We ran r²SCAN on the phosphorus–beryllium complex (P_N–Be_Ga) in gallium nitride (charge +1, C1 symmetry, local vibrational mode: the 5th highest of 8, mostly of atoms other than the defect's Be, in a phonon gap) (remark: its lab check passed, but had no case like this) and found that its harmonic wavenumber is 467 cm-1. We ran PBEsol at r2SCAN's lattice on the sulfur–lithium complex (S_O–Li_Ga) in beta-gallium(III) oxide (charge +2, at a 6-fold site of Ga and a 4-fold site of O, C1 but nearly Cs symmetry, local vibrational mode: the 2nd highest of 2, an asymmetric O-S-O stretch) (remark: its lab check passed, but had no case like this) and found that its harmonic wavenumber is 848 cm-1. When the band of the Si-O stretch of OH bonded to Si (mixed with the motion of the slab's own bonds; the higher in wavenumber of 2 such; one mode per cell) at the reacting site before the step O-MoCl4* + H2O → O-MoCl3(OH)* + HCl (earlier: MoCl5 binds at O-H and loses Cl as HCl) on hydroxylated (101) face of α-cristobalite SiO2 with 4.9 OH nm⁻² present as single silanols (1.6 nm² cell) is calculated with r2SCAN+rVV10 (remark: such values missed their lab check in r2SCAN+rVV10), the harmonic wavenumber is 966 cm-1. We ran rev-vdW-DF2 on the band of the bend of NH bonded to three Ru (mixed with the in-plane vibration of H bonded to three Ru; 2 modes per cell) at the reacting site after the step NH2* → NH* + H* (earlier: NH2 is adsorbed alone) on bare Ru(0001) (1.0 nm² cell) (remark: such values missed their lab check in r2SCAN+rVV10; the product may have lower forms) and found that its harmonic wavenumber (intensity-weighted mean) is 714 cm-1. We ran rev-vdW-DF2 on the band of the antisymmetric Si-Cl stretch of Cl bonded to Si (2 modes per cell) at the reacting site after the step O-Si(SiCl3)Cl2* + H2O → O-Si(SiCl3)Cl(OH)* + HCl (earlier: Si2Cl6 binds at O-H and loses Cl as HCl; SiCl3 = trichlorosilyl) on amorphous InGaZnO4 with 6.9 OH per nm² (1.2 nm² cell) (remark: such values missed their lab check in r2SCAN+rVV10; one small patch, and a learned potential made the glass; the product may have lower forms) and found that its harmonic wavenumber (intensity-weighted mean) is 555 cm-1. When the band of the antisymmetric C-H stretch of CH3 bonded to N (2 modes per cell) at the reacting site after the step SiMe3(NMe2) → SiMe3* + NMe2* on clean Rh(111) surface (1.0 nm² cell) is calculated with r2SCAN+rVV10 (remark: such values missed their lab check in r2SCAN+rVV10; the product may have lower forms), the harmonic wavenumber (intensity-weighted mean) is 3038 cm-1, the anharmonic wavenumber (Morse estimate) is 2875 cm-1 and the harmonic wavenumber with D in place of H is 2252 cm-1. We ran PBEsol at r2SCAN's lattice on Be on Si's site next to interstitial F in 4H-SiC [P63mc] (4H polytype, charge -1, C1 symmetry, local vibrational mode: the highest of 5, mainly a stretch of C-F) (remark: may lie within the host's longitudinal optical band) and found that its harmonic wavenumber is 974 cm-1. We ran PBEsol at r2SCAN's lattice on the hydrogen–tin complex (H_i–Sn_In) in CuAu-type In0.5Ga0.5As (In and Ga in alternate (001) planes (the real alloy is mostly random), charge 0, Cs symmetry, local vibrational mode: the 2nd highest of 3, a bend or wag of H across its bond to Sn) and found that its harmonic wavenumber (64-site cell, one k-point) is 699 cm-1.